Simulation summary

amorphous oxide of Ga and Zn in the atomic ratio 1:1, Zn atom (bonded to 4 O and 1 H; to 4 O without the defect; 2.19 Å from the defect) at interstitial H (charge -1; as H on metal; nearest metals Ga at 1.6 Å, Zn at 2.2 Å, Ga at 2.5 Å, Zn at 2.9 Å and Zn at 3.0 Å); LAK on r2SCAN geometries (remark: such values missed their lab check; a learned potential made the glass; usually not the lowest form at this charge); ⁶⁷Zn quadrupolar coupling constant C_Q -19.0 MHz
freestanding (101)-oriented HfO₂ thin film 8 cation layers thick, cut from the ferroelectric orthorhombic Pca2_1 phase, 1×2 slab, polar c axis, OH⁻ and H⁺ adsorbed on the positive and negative faces respectively, 3 of each per 73 Å² cell; r2SCAN on r2SCAN+rVV10 geometries (remark: not checked against measurements; includes the effect of the field from its faces' net charge; the bare film is only metastable); E_ads per charge pair put on the faces of the bare film by taking up H₂O (negative if favourable) -2.682 eV